First-principles data

Q: What does r2SCAN+U give for double perovskite Ti2MnCaO6 (P4_2mc, no. 105)?
A: The principal component of the electric field gradient at the titanium site is -1.82 ×10²¹ V/m², the quadrupole asymmetry parameter for titanium is 0.59, the Ti quadrupolar coupling constant C_Q (absolute value) is 10.9 MHz and the highest Ti NQR frequency is 2.24 MHz.

Task: estimate the r2SCAN+rVV10 result for monoclinic InNa2Cs3I6 (C2/m, no. 12).
Answer: principal component of the electric field gradient at the sodium site 0.20 ×10²¹ V/m², quadrupole asymmetry parameter for sodium 0.62, Na quadrupolar coupling constant C_Q (absolute value) 0.515 MHz, highest Na NQR frequency 0.274 MHz, principal component of the electric field gradient at the indium site 1.71 ×10²¹ V/m² and quadrupole asymmetry parameter for indium 0.29

Task: estimate the r2SCAN+rVV10 result for tetragonal BiEu2Ba2AsO (I4mm, no. 107).
Answer: principal component of the electric field gradient at the europium site -21.1 ×10²¹ V/m², quadrupole asymmetry parameter for europium 0.01, Eu quadrupolar coupling constant C_Q (absolute value) 461 MHz, highest Eu NQR frequency 138 MHz, principal component of the electric field gradient at the bismuth site -2.43 ×10²¹ V/m² and quadrupole asymmetry parameter for bismuth 0.00

Q: What does r2SCAN+rVV10 give for monoclinic Y6SiTe3S2 (C2/m, no. 12)?
A: The principal component of the electric field gradient at the silicon site is 0.10 ×10²¹ V/m², the quadrupole asymmetry parameter for silicon is 0.29, the principal component of the electric field gradient at the sulfur site is -0.12 ×10²¹ V/m², the quadrupole asymmetry parameter for sulfur is 0.16, the S quadrupolar coupling constant C_Q (absolute value) is 0.205 MHz and the highest S NQR frequency is 0.103 MHz.

Task: estimate the r²SCAN result for cubic Pd2Bi2O7 (Fd-3m, no. 227).
Answer: principal component of the electric field gradient at the bismuth site -19.0 ×10²¹ V/m², quadrupole asymmetry parameter for bismuth 0.00, Bi quadrupolar coupling constant C_Q (absolute value) 193 MHz and highest Bi NQR frequency 32.2 MHz

Q: What does r2SCAN+rVV10 give for orthorhombic NpAgCsS3 (Cmcm, no. 63)?
A: The principal component of the electric field gradient at the cesium site is 7.36 ×10²¹ V/m², the quadrupole asymmetry parameter for cesium is 0.11, the Cs quadrupolar coupling constant C_Q (absolute value) is 0.610 MHz, the highest Cs NQR frequency is 0.131 MHz, the principal component of the electric field gradient at the silver site is -3.92 ×10²¹ V/m² and the quadrupole asymmetry parameter for silver is 0.53.

Task: estimate the r2SCAN+rVV10 result for rhombohedral InYLi2Br6 (R3, no. 146).
Answer: principal component of the electric field gradient at the yttrium site 0.62 ×10²¹ V/m², quadrupole asymmetry parameter for yttrium 0.00, principal component of the electric field gradient at the indium site 3.32 ×10²¹ V/m², quadrupole asymmetry parameter for indium 0.00, In quadrupolar coupling constant C_Q (absolute value) 62.1 MHz and highest In NQR frequency 10.3 MHz

Q: What does r2SCAN+rVV10 give for monoclinic AlNaTeS (Cc, no. 9)?
A: The principal component of the electric field gradient at the sodium site is 0.74 ×10²¹ V/m², the quadrupole asymmetry parameter for sodium is 0.74, the Na quadrupolar coupling constant C_Q (absolute value) is 1.87 MHz, the highest Na NQR frequency is 1.02 MHz, the principal component of the electric field gradient at the aluminum site is 1.63 ×10²¹ V/m² and the quadrupole asymmetry parameter for aluminum is 0.16.

Task: estimate the r²SCAN result for ThIrBC (P4/nmm).
Answer: principal component of the electric field gradient at the thorium site -13.0 ×10²¹ V/m², quadrupole asymmetry parameter for thorium 0.00, Th quadrupolar coupling constant C_Q (absolute value) 977 MHz, highest Th NQR frequency 293 MHz, principal component of the electric field gradient at the boron site -1.31 ×10²¹ V/m² and quadrupole asymmetry parameter for boron 0.00

Q: What does r²SCAN give for monoclinic Ga2InN3 (Cc, no. 9)?
A: The principal component of the electric field gradient at the indium site is 2.24 ×10²¹ V/m², the quadrupole asymmetry parameter for indium is 0.46, the In quadrupolar coupling constant C_Q (absolute value) is 41.8 MHz and the highest In NQR frequency is 6.84 MHz.

Q: What does r2SCAN+U give for cubic Co4Cu3O12 (Im-3, no. 204)?
A: The principal component of the electric field gradient at the copper site is -12.8 ×10²¹ V/m², the quadrupole asymmetry parameter for copper is 0.01, the Cu quadrupolar coupling constant C_Q (absolute value) is 67.9 MHz, the highest Cu NQR frequency is 33.9 MHz, the principal component of the electric field gradient at the cobalt site is 0.95 ×10²¹ V/m² and the quadrupole asymmetry parameter for cobalt is 0.00.

Task: estimate the r²SCAN result for CaIrZn4 (Pmma).
Answer: principal component of the electric field gradient at the calcium site 1.81 ×10²¹ V/m², quadrupole asymmetry parameter for calcium 0.84, Ca quadrupolar coupling constant C_Q (absolute value) 1.79 MHz and highest Ca NQR frequency 0.354 MHz

Task: estimate the r2SCAN+rVV10 result for Ca2Au2Sb (Immm).
Answer: principal component of the electric field gradient at the calcium site 1.94 ×10²¹ V/m², quadrupole asymmetry parameter for calcium 0.08, Ca quadrupolar coupling constant C_Q (absolute value) 1.91 MHz, highest Ca NQR frequency 0.410 MHz, principal component of the electric field gradient at the antimony site -19.0 ×10²¹ V/m² and quadrupole asymmetry parameter for antimony 0.74

Task: estimate the r²SCAN result for tetragonal ZnAg3Sr2Ge4 (P-4m2, no. 115).
Answer: principal component of the electric field gradient at the strontium site 2.55 ×10²¹ V/m², quadrupole asymmetry parameter for strontium 0.28, Sr quadrupolar coupling constant C_Q (absolute value) 18.8 MHz, highest Sr NQR frequency 3.11 MHz, principal component of the electric field gradient at the zinc site -1.34 ×10²¹ V/m² and quadrupole asymmetry parameter for zinc 0.00

Task: estimate the r2SCAN+rVV10 result for monoclinic C6H4BrNO2 (P2_1/c, no. 14).
Answer: principal component of the electric field gradient at the nitrogen site -8.00 ×10²¹ V/m², quadrupole asymmetry parameter for nitrogen 0.05, N quadrupolar coupling constant C_Q (absolute value) 3.95 MHz, highest N NQR frequency 3.01 MHz, principal component of the electric field gradient at the bromine site 78.8 ×10²¹ V/m² and quadrupole asymmetry parameter for bromine 0.22

Task: estimate the r2SCAN+rVV10 result for monoclinic Sr2GeAs2 (P2_1/c, no. 14).
Answer: principal component of the electric field gradient at the germanium site 10.6 ×10²¹ V/m², quadrupole asymmetry parameter for germanium 0.63, Ge quadrupolar coupling constant C_Q (absolute value) 50.3 MHz and highest Ge NQR frequency 8.10 MHz

Task: estimate the r2SCAN+rVV10 result for Rb3YTh2Te6 (C2/m).
Answer: principal component of the electric field gradient at the yttrium site -0.76 ×10²¹ V/m², quadrupole asymmetry parameter for yttrium 0.03, principal component of the electric field gradient at the thorium site -0.58 ×10²¹ V/m², quadrupole asymmetry parameter for thorium 0.32, Th quadrupolar coupling constant C_Q (absolute value) 43.3 MHz and highest Th NQR frequency 12.7 MHz

Q: What does r²SCAN give for YAgZn11 (C2/m)?
A: The principal component of the electric field gradient at the yttrium site is -1.25 ×10²¹ V/m², the quadrupole asymmetry parameter for yttrium is 0.76, the principal component of the electric field gradient at the silver site is -2.35 ×10²¹ V/m² and the quadrupole asymmetry parameter for silver is 0.98.

Task: estimate the r2SCAN+rVV10 result for BaP15 (P-1).
Answer: principal component of the electric field gradient at the barium site -8.06 ×10²¹ V/m², quadrupole asymmetry parameter for barium 0.36, Ba quadrupolar coupling constant C_Q (absolute value) 46.0 MHz and highest Ba NQR frequency 23.5 MHz

Q: What does r2SCAN+U give for monoclinic NbU3Rb2O12 (C2/m, no. 12)?
A: The principal component of the electric field gradient at the rubidium site is -0.62 ×10²¹ V/m², the quadrupole asymmetry parameter for rubidium is 0.52, the Rb quadrupolar coupling constant C_Q (absolute value) is 1.99 MHz, the highest Rb NQR frequency is 1.04 MHz, the principal component of the electric field gradient at the niobium site is -2.58 ×10²¹ V/m² and the quadrupole asymmetry parameter for niobium is 0.02.

Task: estimate the r²SCAN result for orthorhombic Ac2LiHS3 (Immm, no. 71).
Answer: principal component of the electric field gradient at the hydrogen site 0.093 ×10²¹ V/m², quadrupole asymmetry parameter for hydrogen 0.22, H quadrupolar coupling constant C_Q (absolute value) 0.0064 MHz and highest H NQR frequency 0.0052 MHz

Task: estimate the r²SCAN result for orthorhombic Al2Zn3Sc3 (Cmcm, no. 63).
Answer: principal component of the electric field gradient at the aluminum site 1.44 ×10²¹ V/m², quadrupole asymmetry parameter for aluminum 0.67, Al quadrupolar coupling constant C_Q (absolute value) 5.10 MHz and highest Al NQR frequency 1.43 MHz

Task: estimate the r2SCAN+rVV10 result for C10H10LiNO3 (C2).
Answer: principal component of the electric field gradient at the lithium site 0.026 ×10²¹ V/m², quadrupole asymmetry parameter for lithium 0.82, Li quadrupolar coupling constant C_Q (absolute value) 0.025 MHz, highest Li NQR frequency 0.014 MHz, principal component of the electric field gradient at the nitrogen site 3.14 ×10²¹ V/m² and quadrupole asymmetry parameter for nitrogen 0.58

Q: What does r²SCAN give for orthorhombic WCaB4 (Pbam, no. 55)?
A: The principal component of the electric field gradient at the calcium site is 1.55 ×10²¹ V/m², the quadrupole asymmetry parameter for calcium is 0.72, the Ca quadrupolar coupling constant C_Q (absolute value) is 1.53 MHz, the highest Ca NQR frequency is 0.310 MHz, the principal component of the electric field gradient at the tungsten site is 24.1 ×10²¹ V/m² and the quadrupole asymmetry parameter for tungsten is 0.86.